crystal; case; functional; remark; distance of closest approach (at 1 eV) [Å]; distance of closest approach (at 3 eV) [Å]; distance of closest approach (at 10 eV) [Å]; distance of closest approach (at 30 eV) [Å]; distance of closest approach (at 100 eV) [Å]
Cs–Pt pair (neutral atoms, isolated); collision: head-on, energy: CM frame, electronic state: lowest found; scalar-relativistic LDA; "not checked against measurements; lacks spin-orbit coupling, which matters here"; 1.901; 1.839; 1.700; 1.511; 1.262